Simulation summary

Formula	System	Method	Remark	Result
the gas-phase dissociative electron attachment e⁻ + NBr3 → NBr2 + Br⁻	-	PBE0-D3(BJ)//ωB97X-D3(BJ)	not checked against measurements	minimum energy thermochemically required for the reaction at 0 K -2.18 eV
reaction OAc⁺(g, rearranged) → CH3CO⁺(g) + O(g)	parent molecule: the neutral radical of the acetato ligand	ωB97M-V//ωB97X-D3(BJ)	not checked against measurements	energy change on dissociation at 0 K 3.67 eV
free-standing HfO2 slab (parent phase: monoclinic P21/c, orientation: (111), cation layers: 5)	biaxially strained by -3%, no adsorbates	r²SCAN+rVV10	not checked against measurements	in-plane stress σ along the 7.04 Å cell vector (bulk reference at the same strain, + tensile, − compressive) -14.22 GPa; in-plane σ_bulk perpendicular to the 7.04 Å cell edge at the same strain (σ > 0 in tension) -9.07 GPa; absolute off-diagonal in-plane stress σxy of the equally strained bulk crystal (x ∥ 7.04 Å lattice vector) 2.47 GPa; σ_surf along the 7.04 Å cell vector (tension-positive convention) 7.16 N/m; surface stress in the in-plane direction orthogonal to the 7.04 Å edge of the surface cell (positive values tensile) 1.49 N/m; absolute shear surface stress along the 7.04 Å lattice vector 2.76 N/m
dissociative ionization of gaseous Nb(O)H2 by electron impact to give rearranged NbH2⁺, neutral O and 2 outgoing electrons	-	PBE0-D3(BJ)//ωB97X-D3(BJ)	not checked against measurements	minimum energy thermochemically required for the reaction at 0 K 14.61 eV
a-InGaZnO4 model prepared by cooling at 3 K/ps	O atom (bonded to 1 In, 1 Ga and 1 Zn; to 1 In, 1 Ga and 2 Zn without the defect; 3.38 Å from the defect) at an O vacancy holding one H (charge +1; as H on metal; the missing O was bonded to 2 Ga and 2 Zn; nearest metals Zn at 1.6 Å, Zn at 2.2 Å, Ga at 2.3 Å, Ga at 2.6 Å and Ga at 3.5 Å)	r²SCAN	not checked against measurements; a learned potential made the glass; without the cell's charged background, about 0.2 eV higher per unit of positive charge; with the core hole its sign may differ	initial-state O 1s core-level binding energy shift relative to the O average in the defect-free film 0.14 eV; O 1s BE shift (initial state only, same atom, defective minus pristine) -0.14 eV
transition state in the aqueous cleavage of the Ge-H bond of GeH(GeH3)2-H (a cluster model of germanium) by HF2⁻ with NH4⁺	3 further explicit waters, etchant at 1 mol/L, its parts already together, direct path with no adduct; at this point: 2 Ge-F bonds form, Ge-H breaks and H transfer	B3LYP-D4/C-PCM	-	Ge–H_LG distance (LG: leaving group) 1.933 Å; imaginary frequency magnitude 560 cm⁻¹
amorphous mixed oxide of indium, gallium and zinc in the atomic proportions 10:1:1	In atom (bonded to 6 O; 3.72 Å from the defect) at interstitial H (charge +1; as a hydroxyl; nearest metals In at 2.6 Å, In at 2.6 Å, Ga at 2.7 Å, In at 3.1 Å and Zn at 3.2 Å)	r²SCAN	not checked against measurements; a learned potential made the glass; without the cell's charged background, about 0.2 eV higher per unit of positive charge; with the core hole its sign may differ	initial-state In 1s core-level binding energy shift relative to the In average in the defect-free film -0.15 eV; In 1s BE shift (initial state only, same atom, defective minus pristine) -0.01 eV
bcc Mo(110) / CrB-type ZrAl(001) junction	bottom layer named first, 14:5 surface-cell coincidence, residual strain ≤ 2.1%, close-packed rows at 7° to those of the preceding crystal	GGA-PBEsol	the same calculation in r2SCAN missed its lab check; an idealized interface; a lower structure may exist	W_adh, ZrAl on Mo 3.98 J/m^2
amorphous mixed oxide of indium, gallium and zinc in the atomic proportions 5:1:6	O atom (bonded to 4 In; 3.56 Å from the defect) at an O vacancy (charge +2; the missing O was bonded to 4 In; nearest metals In at 1.7 Å, In at 2.1 Å, In at 2.3 Å, In at 2.5 Å and Zn at 3.2 Å)	HSE06 on r²SCAN geometries	such values missed their lab check; a learned potential made the glass; includes a lasting rearrangement of the glass	¹⁷O C_Q 3.64 MHz
gas-phase dissociative ionization e⁻ + SiMe(OSiH3) → Si(OSiH3) + CH3⁺ + 2 e⁻	-	B2GP-PLYP-D3(BJ)//ωB97X-D3(BJ)	not checked against measurements	minimum energy thermochemically required for the reaction at 0 K 12.84 eV
bare Ru(0001) surface	Cl atom (bonded to Ta, and to Ru of the surface; one of 2 alike) of intact adsorbed TaCl5, surface coverage 0.99 nm⁻²	r²SCAN ΔSCF on r²SCAN+rVV10 geometries	its lab check passed, but had no case like this	Cl 2p3/2 XPS peak position on a Fermi-referenced binding-energy scale calibrated with one measured line 199.04 eV
copper (100) surface, bare before adsorption, with 1.0 × 10¹⁴ Br atoms/cm² adsorbed	reaction Br(g) → Br(surface), 1.01 nm² slab cell	RPBE//r²SCAN+rVV10	r2SCAN+rVV10 missed its lab check	average reaction energy from zero to this coverage -2.63 eV